Compound & Space group & Theory & Remark & ΔE$_{f}$ [eV per atom] \\
\hline
tetragonal MgLa$_{2}$GaN & P4/mmm, #123 & r2SCAN meta-GGA & - & -0.88 \\
hexagonal Y$_{3}$PdAl$_{3}$Ge$_{2}$ & P$\bar{6}$2m, #189 & HSE06 hybrid DFT & doubtful: it includes the strain energy of another functional's geometry & -0.94 \\
TiTaMnPt & F-43m & AM05 & - & -0.37 \\
rhombohedral SrIr$_{2}$Zn & R$\bar{3}$m, #166 & r2SCAN meta-GGA & - & -0.31 \\
AuSn$_3$N & Pm-3m & MACE-MPA-0 (machine-learned potential) & - & 0.47 \\
rhombohedral Sc$_{4}$Al$_{3}$N$_{7}$ & R$\bar{3}$m, #166 & GGA-PBEsol & - & -1.69 \\
T′-La$_{2}$CuO$_{4}$ & - & BEEF-vdW & - & -2.72 \\
cubic BeZn$_{3}$S$_{4}$ & P$\bar{4}$3m, #215 & N12 & doubtful: it includes the strain energy of another functional's geometry & -0.79 \\
tetragonal FeGa$_{2}$Te$_{4}$ & P$\bar{4}$2m, #111 & optB88-vdW & not the ground state; doubtful: it includes the strain energy of another functional's geometry & -0.16 \\
tetragonal Y$_{3}$Pd$_{2}$Ga & P4/mmm, #123 & GGA-PBEsol & - & -0.79 \\
cubic Ti$_{3}$AlC & Pm$\bar{3}$m, #221 & LAK & - & -0.64 \\
monoclinic Pd$_{2}$B & C2/m, #12 & GGA-PBEsol & - & -0.22 \\